Calculations on Ti2In2N [R-3m, #166] with r²SCAN+rVV10 (remark: doubtful: it includes the strain energy of another functional's geometry) yield a ΔE_f of -1.0 eV/atom.
With r²SCAN+D3(BJ), we obtain for a two-dimensional structure of TiSe2 (titanium(IV) selenide) [R-3m, #166] (number of layers: 1) a ΔE_f of -1.2 eV/atom.
Calculations on Sc6FeSe2 [P-62m, #189] with PET-OMat-S (machine-learned potential) yield a ΔE_f of -0.7 eV/atom.
Calculations on Nb2Mn3Ge [R-3m, #166] with PET-OMat-S (machine-learned potential) yield a ΔE_f of -0.3 eV/atom.
Calculations on Nb3B2 [P4/mbm, #127] with mBEEF yield a ΔE_f of -0.6 eV/atom.
With GGA-PBEsol, we obtain for V12Al3Sn [Fm-3, #202] a ΔE_f of -0.1 eV/atom.
Calculations on a sheet of Bi3InSb2Te9 [Cm] (1 layer) with SevenNet-0+D3(BJ) (machine-learned potential) yield a ΔE_f of -0.1 eV/atom.
With GGA-PBEsol, we obtain for YPt4Ge [Pmma, #51] a ΔE_f of -0.8 eV/atom.